Computed values

Formula  Space group  System  Functional  Remark  Energy of substitution [eV]
monoclinic Ni5Cu7  C2/m, monoclinic  nickel-site platinum (next to 10 Cu and 2 Ni), 1/15 substitution  DFT (PBEsol)  -  -0.31
trigonal Nb3WSi2C6  P3m1, trigonal  silicon-site tin (site 1 of 2), 1/6 substitution  HSE06 hybrid DFT  -  1.28
monoclinic Ga2SSeTe  Cc, monoclinic  selenium-site bromine, 1/6 substitution  HSE06 hybrid DFT  doubtful: it includes the strain energy of another functional's geometry  1.58
A15 trimolybdenum silicide  Pm-3n, cubic  molybdenum-site nickel, 1/24 substitution  PET-OMat-S (machine-learned potential)  -  1.11
tetragonal Ta4CuTe4Se4  I-4m2, tetragonal  tantalum-site tungsten, 1/8 substitution  r2SCAN meta-GGA  -  0.71
Au2InAl3  P-4m2  Ge substituting for In, 1 in 4  DFT (PBEsol)  -  0.29
rhombohedral Ba3Y4O9  R3, rhombohedral  yttrium-site potassium (site 2 of 4), 1/8 substitution  MACE-MPA-0+D3(BJ) (machine-learned potential)  doubtful  7.72
monoclinic Cd5HgO6  C2/m, monoclinic  cadmium-site gallium (site 2 of 3), 1/15 substitution  HSE06 hybrid DFT  doubtful: it includes the strain energy of another functional's geometry  -1.47